crystal, system, theory, scissile Cl–S bond length in the transition structure [angstrom]
clean MgO(100), "etch step SOCl2(g) → Cl (on 1 Mg) + SOCl (on 2 Mg and 1 O) (SOCl2 breaking its S-Cl bond), 1.41 nm² slab model", r2SCAN+rVV10, 2.58